Computed values

Q: What does DFT-HSE06 give for AgScTe2 [P4/mmm, No. 123] (at 1 GPa)?
A: The calculated band gap is 0.00 eV.

Q: What does r2SCAN+rVV10 give for NdGa3 [Pm-3m] (-1.6% biaxial strain in the (001) plane)?
A: The calculated band gap is 0.00 eV.